Computed values

an additional He atom in a-Ti₃₅Si₂₂N₄₃ (mean over sampled cells, zero-point vibrations neglected) was studied in PBEsol on rescaled r²SCAN geometries (remark: not checked against measurements; the glass itself settled at a site, which makes this unsure; a most stable site has a host atom moved to another place, and a lower one may have been missed; a lowest site has an imaginary mode, so a lower one may exist; a learned potential made the glass), where its solution energy at the most stable site (per atom, from He gas) equals 0.40 eV. an extra H atom in amorphous Ta75Si25 (in one cell, at the most stable site, with nearby atoms Ta 1.96, Ta 1.97, Ta 1.98, Ta 2.09 Å away, without zero-point energy) was studied in RPBE on rescaled r²SCAN geometries (remark: the same calculation in r2SCAN missed its lab check on diffusion barriers; a learned potential made the glass), where its solution energy at the most stable site (per atom, from H2 gas) equals -0.30 eV. an additional O atom in a-Ta₃₉Al₁₄N₄₇ (mean over sampled cells, zero-point vibrations neglected) was studied in DFT-r2SCAN (remark: not checked against measurements; a most stable site has a host atom moved to another place, and a lower one may have been missed; the glass itself settled at a site, which makes this unsure; a learned potential made the glass), where its solution energy at the most stable site (per atom, from triplet O2 gas) equals -4.72 eV. an extra F atom in amorphous Ta50Si20N30 (in one cell, at the most stable site, with nearby atoms Ta 2.07, Si 2.48, Ta 2.63 Å away, without zero-point energy) was studied in RPBE on rescaled r²SCAN geometries (remark: not checked against measurements; the glass itself settled at a site, which makes this unsure; a learned potential made the glass), where its solution energy at the most stable site (per atom, from F2 gas) equals -3.09 eV. Within RPBE on rescaled r²SCAN geometries, an additional Cl atom in a-Ta₅₀Si₂₀N₃₀ (single cell, lowest-energy site, Ta neighbors at 2.46, 2.50, 2.51 and 2.57 Å, no ZPE) (remark: not checked against measurements; the glass itself settled at a site, which makes this unsure; a learned potential made the glass) is found to have a solution energy at the most stable site (per atom, from Cl2 gas) of 0.29 eV. an extra Br atom in amorphous Ti37Al27C36 (in one cell, at the most stable site, with nearby atoms Al 2.51, Ti 2.62, Ti 2.66, Ti 2.74 Å away, without zero-point energy) was studied in PBEsol on rescaled r²SCAN geometries (remark: not checked against measurements; the glass itself settled at a site, which makes this unsure; a most stable site has a host atom moved to another place, and a lower one may have been missed; a learned potential made the glass), where its solution energy at the most stable site (per atom, from Br2 gas) equals -0.33 eV. Within RPBE on rescaled r²SCAN geometries, an additional H atom in a-W₃₆Si₁₄N₅₀ (in one cell, at the most stable site, with nearby atoms N 1.03, Si 2.23, W 2.63 Å away, without zero-point energy) (remark: not checked against measurements; a learned potential made the glass) is found to have a solution energy at the most stable site (per atom, from H2 gas) of -0.23 eV. an additional S atom in a-Ti₃₇Al₂₇C₃₆ (mean over sampled cells, zero-point vibrations neglected) was studied in DFT-r2SCAN (remark: not checked against measurements; a site's energy may be too low, if the glass itself settled; a cell of the glass isn't fully settled; a most stable site has a host atom moved to another place, and a lower one may have been missed; the glass itself settled at a site, which makes this unsure; a learned potential made the glass), where its solution energy at the most stable site (per atom, from triplet S2 gas) equals -2.21 eV. an additional N atom in a-W₃₆Si₁₄N₅₀ (in one cell, at the most stable site, with nearby atoms Si 1.69, W 1.87, W 2.17 Å away, without zero-point energy) was studied in PBEsol on rescaled r²SCAN geometries (remark: not checked against measurements; a learned potential made the glass), where its solution energy at the most stable site (per atom, from N2 gas) equals -1.38 eV. Within DFT-r2SCAN, an additional O atom in a-Ru₅₀Zr₅₀ (one cell, deepest site, nearby atoms: Zr (2.08, 2.08, 2.15, 2.40, 2.47 Å), ZPE omitted) (remark: not checked against measurements; a learned potential made the glass) is found to have a solution energy at the most stable site (per atom, from triplet O2 gas) of -4.94 eV. Within DFT-r2SCAN, an additional Cl atom in a-TaC (in one cell, at the most stable site, with nearby atoms Ta 2.57, Ta 2.57, Ta 2.60, Ta 2.61, C 2.84, C 2.90 Å away, without zero-point energy) (remark: not checked against measurements; the glass itself settled at a site, which makes this unsure; a most stable site has a host atom moved to another place, and a lower one may have been missed; a learned potential made the glass) is found to have a solution energy at the most stable site (per atom, from Cl2 gas) of -0.54 eV. Within RPBE on rescaled r²SCAN geometries, an extra F atom in amorphous Cu50Ta50 (in one cell, at the most stable site, with nearby atoms Ta 2.11, Ta 2.15, Ta 2.24, Ta 2.57 Å away, without zero-point energy) (remark: not checked against measurements; a learned potential made the glass) is found to have a solution energy at the most stable site (per atom, from F2 gas) of -2.17 eV.